DFT results

| compound | symmetry | case | theory | remark | result |
|---|---|---|---|---|---|
| sphalerite-structure AlN:Sb (16.7 at.% of cations) | - | stress-free, one quasi-random Al40Sb8N48 cell | GGA-PBEsol | not checked against measurements | cell length a 4.501 Å |
| a-HfO2 with an OH site density of 6.7 sites/nm² | - | reaction OH* + HexSH → C6H13S* + H2O (HexSH = hexanethiol), 1.19 nm² cell | optB88-vdW//r2SCAN+rVV10 | not checked against measurements; one patch of a glass that a learned potential made | E(adsorbed products) − E(separated reactants) -1.24 eV; ΔE, separated reactants → separated products -0.43 eV; energy required to desorb the gaseous product 0.81 eV |
| hexagonal elemental ruthenium | P6_3/mmc, hexagonal | boron interstitial at the I_2 intrinsic stacking fault on the (0001) plane | r²SCAN | - | Bader charge of B at the lowest-energy site in the fault -0.14 e; shortest interatomic distance from B at its lowest-energy position in the fault 2.054 Å; Bader charge of B far from the fault -0.12 e; distance between B and its closest neighboring atom, far from the fault 2.018 Å; relaxation volume Ω_rel in the bulk-like region distant from the fault 8.7 Å3 |
| otherwise bare Si(001)-(2×1) | - | reaction Cl* + H* → HCl(g) (recombinative desorption) at facing atoms of two dimer rows (Si-Cl and Si-H), 2.36 nm² cell | r2SCAN+rVV10 | - | R(Cl-H) in the transition-state geometry, new bond 1.41 Å; R(Si-H) in the transition-state geometry, bond broken 2.13 Å; R(Si-Cl) in the transition-state geometry, bond broken 2.76 Å; lower bound on the magnitude of the imaginary frequency at the transition state 112 cm⁻¹ |